Si4Ta3Tm2 (P2_1/c) by r2SCAN, for the best-conducting or the mean polarisation (remark: above a zero of ε1 at 0.66 eV that is too damped to count) → lowest plasmon resonance energy (max-conductivity or avg. polarization) 18.63 eV